Computed values

Ir3PtSi4 (iridium platinum silicide) (space group #6) by r²SCAN -> bulk modulus 220 GPa